Computed values

Calculations on a surface Mo atom (bonded to 10 Mo, and to O of the adsorbate; level with the adsorbate-free surface's top heavy atom; one of 3 alike) beside intact adsorbed EtCOOH on adsorbate-free Mo(110) (coverage 0.89 per nm²) with RPBE ΔSCF on r2SCAN+rVV10 geometries (remark: its lab check passed, but had no case like this) yield a BE(Mo 3d5/2) relative to the Fermi edge with single-line experimental calibration of 227.83 eV and a Mo 3d5/2 relative binding energy (substrate line set to zero) of -0.07 eV.